Computed values

AgZn2AlSe4 [I-42m] | the RPA on the bulk modulus (on r²SCAN's orbitals) | B_0 (RPA): 64 GPa
Pm4Si3 [No. 220], (211)-oriented surface | DFT-r2SCAN | specific surface energy: 1.18 J m-2
K2LiMnH6 [No. 225] | DFT-r2SCAN | total magnetic moment per atom: 0.40 μ_B/atom
Fe8O9 [No. 2] | r²SCAN+U | net moment per magnetic atom from an unconstrained noncollinear calculation: 0.00 Bohr magnetons
Sc5As4Te [No. 194] | DFT-r2SCAN | volume: 21.4 Å³ per atom
HfP2S6 [No. 43], (110)-oriented surface | DFT-r2SCAN | specific surface energy: 0.16 J m-2
SrTe2 [No. 140] | DFT-HSE06 | calculated band gap E_g: 0.91 eV
CuMn2O6 [Pnnm], double counting: following, bands: r2scan, kelvin: 600 | r²SCAN+DMFT at 600 K | magnetic-ion character at the poorer band edge in DMFT, set to 0 if gapless or if a wide band determines the gap: 0.00 %
NiRh3 [No. 139] | PBEsol+DMFT at 600 K with a fixed double counting, paramagnetic | DMFT gap in the paramagnetic phase: 0.0 eV | correlation-induced mass enhancement calculated with DMFT: 1.40 | Sommerfeld parameter γ per f.u. in dynamical mean-field theory (DMFT): 24.1 mJ/(mol K²) | highest DMFT-calculated instantaneous local moment along the quantization axis: 1.30 Bohr magnetons | maximum persistent local moment μ_loc (one Cartesian component, paramagnetic DMFT): 0.30 Bohr magnetons
SiSeS [No. 14] | DFT-r2SCAN | calculated density: 2.87 g/cm3 | energy above the convex hull of competing phases: 8 meV atom⁻¹ | cohesive energy (E_coh): 4.02 eV per atom; vs experiment: SiSeS (phase not stated): density 2.63 g/cm³ (orthorhombic, shock-synthesised)
Cs2CuMnCl6 [I4/mmm] | DFT-HSE06 | calculated band gap E_g: 1.61 eV
Sm2Pt3Ge5 [Ibam] | DFT-r2SCAN | calculated density: 10.98 g/cm3 | energy above the convex hull of competing phases: 20 meV atom⁻¹ | D(E_F): 0.25 per eV per atom
MnGa2 [No. 123] | DFT-r2SCAN | calculated density: 6.69 g/cm3 | energy above the convex hull of competing phases: 24 meV atom⁻¹ | cohesive energy (E_coh): 3.12 eV per atom | D(E_F): 0.37 per eV per atom
Ag3PSe4 [Pmn21] | DFT-r2SCAN | energy liberated on incorporation of O2: 5.54 eV per molecule | O2 uptake by weight in the first reaction step: 4.5 %
AgTaF6 (silver hexafluorotantalate) [No. 132], (001)-oriented surface | r²SCAN+rVV10 (remark: perhaps lowered by a distortion) | specific surface energy: 0.30 J m-2
hexagonal FeInO3 | spin-polarised G0W0 from HSE06 | HSE06+G0W0 offset of the lowest empty d level above the conduction band minimum: 0.00 eV